{"formula": "Al₈SbAs₇", "sg": "F4̄3m, No. 216", "case": "Ge replacing Sb, ordered alloy, at the chemical-potential limit that minimizes the defect formation energy, μ_Ge = 0 eV and μ_Sb = -0.54 eV referenced to the elements", "xc": "r2SCAN with HSE06 band edges", "remark": "not checked against measurements", "formation energy in the 0 charge state with the Fermi level at the valence band maximum [eV]": 0.87, "formation energy in the -1 charge state with the Fermi level at the valence band maximum [eV]": 1.08, "formation energy with the Fermi level at midgap [eV]": 0.26}
{"formula": "α-Al2O3", "sg": "R-3c", "case": "Cl on O's site next to N on O's site, charge +1, spin 1/2, about C1 symmetry", "xc": "PBEsol on HSE06 geometries", "total spin population on the Al atoms [electrons]": 0.04, "total spin population on the Cl atoms [electrons]": 0.07, "total spin population on the N atoms [electrons]": 0.74, "total spin population on the O atoms [electrons]": 0.16}
{"formula": "4H-SiC", "sg": "P6₃mc, No. 186", "case": "P replacing C adjacent to As replacing Si, C at the h site, Si at the k site, total moment 0 μB for q = +2 and 1 μB for q = +1, metastable geometry for q = +2", "xc": "HISS", "remark": "the same atoms are lower as another defect; one charge is never the lowest (negative U); the pair isn't bound at some charges; this method missed its lab check", "(2+/+) thermodynamic transition level above the valence band edge [eV]": 2.95, "(2+/+) thermodynamic transition level below the conduction band edge [eV]": 0.74}
{"formula": "hexagonal BN", "case": "vacancy on the B sublattice adjacent to a N antisite on the B site, at the measured lattice, charge -2, spin 1/2, about C1 symmetry, nucleus: N with 3 B at 1.43 to 1.46 Å, 2.85 Å from the atom with the most spin", "xc": "HSE", "smallest-magnitude principal value of the ¹⁴N hyperfine tensor [MHz]": -0.74, "intermediate-magnitude principal value of the ¹⁴N hyperfine tensor [MHz]": -1.17, "largest-magnitude principal value of the ¹⁴N hyperfine tensor [MHz]": 4.10, "part of the ¹⁴N hyperfine constant a_iso due to core-electron spin polarization [MHz]": -1.69}
{"formula": "clean (101̄0) facet of AlN", "case": "etch step NF3(g) → 3 F (each on 1 Al) + N (on 1 Al and 1 N), with the surface's Al-N formed, and Al-N, Al-N and Al-N parted (NF3 breaking its N-F bond), computational cell spanning 0.93 nm² in the surface plane", "xc": "r2SCAN+rVV10", "remark": "crowded by its periodic images", "ZPE(adsorbed reactant state) − ZPE(separated reactants) [eV]": 0.04, "zero-point term in the energy of reaction, referenced to the separated reactants [eV]": -0.02}
{"formula": "oxygen vacancy (V_O) close to the interface between amorphous Al₂O₃ and amorphous SiO₂", "case": "0.9 Å into the amorphous SiO2 from interface 1, total charge 0, reaction: Si-Si + H2O → Si-OH + H-Si", "xc": "HSE", "remark": "one path at one site in one model; an end point may not be fully relaxed; not checked against measurements", "E_IS − E(site⁰) − E(H₂O, gas) [eV]": -0.11}
{"formula": "isolated Sn adatom on W(100)", "xc": "RPBE", "remark": "the same calculation in r2SCAN+rVV10 missed its lab check on barriers", "hopping diffusion barrier E_hop along the lowest-barrier direction [eV]": 1.022, "adatom migration barrier for hopping in the second most favorable direction [eV]": 1.289, "E_a for exchange with a surface atom [eV]": 1.579}
{"formula": "reaction Ti(CH3)Cl3(g) + 7/2 [AlH(CH3)2]2(g) → TiAl(s) + 3 Al(CH3)3(g) + 3 Al(CH3)2Cl(g) + 7/2 H2(g)", "xc": "ωB97M-V with measured sublimation enthalpies and rev-vdW-DF2's formation energy of the solid", "remark": "this method missed its lab check", "enthalpy of reaction at 298 K [eV]": 0.31}